Computed values

crystal	symmetry	functional	remark	mixing enthalpy with respect to P1 Cu4Zn2Si2Se5S3 and P1 Cu4Zn2Ge2Se5S3 [meV per atom]
triclinic Cu4Zn2SiGeSe5S3	P1, no. 1	LDA	doubtful: it includes the strain energy of another functional's geometry	-0.488